Crystal, Space group, Functional, Real part ε1 of the complex permittivity for 633 nm light, ε″(633 nm)
ScNi₂Ge, P6₃/mmc, DFT-r2SCAN, -0.49, 11